Simulation summary

Q: What does r2SCAN meta-GGA give for Ge2Nd2SnZn6 (No. 38)?
A: The bulk modulus K is 80 GPa.

Task: estimate the r2SCANh result for KLiSn2Te3 (No. 186).
Answer: electronic part of the relative permittivity (εel) 11.40, min ω_opt(Γ) 20 1/cm and highest Γ-point phonon frequency including LO–TO splitting 355 1/cm